DFT results

When the lithium chromium oxide Li₂CrO₃ (C2/m) is calculated with harmonic phonons (r2SCAN+U, with PBEsol+U's Born charges), the minimum Γ-point optical phonon frequency using r2SCAN with a Hubbard U correction (imaginary modes negative) is 116 cm⁻¹, the highest zone-centre mode frequency from r²SCAN+U, neglecting LO–TO splitting is 725 cm⁻¹, the minimum phonon frequency over cell-doubling q-points calculated with r2SCAN+U (negative values indicate imaginary modes) is 61 cm⁻¹, the r2SCAN+U most negative phonon frequency (0 if no imaginary modes) is 0 cm⁻¹, the maximum phonon frequency (r2SCAN+U) is 746 cm⁻¹ and the centroid of the r2SCAN+U phonon DOS is 406 cm⁻¹.

We ran r2SCAN+rVV10 on K2AuGa (R3m) and found that its magnetic moment is 0.00 μB/atom.

When the strontium thulium magnesium sulfide SrTm₅MgS₈ (Immm) is calculated with DFT (r2SCAN), the V/N is 21.8 Å³/atom.

We ran r2SCAN+U on the cesium manganese iron oxide Cs₆MnFeO₆ (P2₁) and found that its formation energy from the elements is -1.61 eV per atom.

We ran DFT (r2SCAN) on a (321)-oriented T1-pentamolybdenum trisilicide surface and found that its WF is 4.39 eV.

When Cs4VSe4 (P42/nmc) is calculated with DFT (r2SCAN), the crystallographic density Dx is 4.01 g/cm3, the signed distance to the hull of all other phases (positive above) is -7 meV/atom and the cohesive energy Ec is 3.25 eV per atom.

When CoPt3 (Cmmm) is calculated with DFT (r2SCAN), the K0 is 245 GPa.

We ran strained cells' levels (r2SCAN, without spin-orbit coupling) on ZnInSbTe (Pca2₁) (temperature: 600, bands: hse06, carriers: holes, doping: 19) and found that its deformation potential E_def of the valence band is 2.1 eV.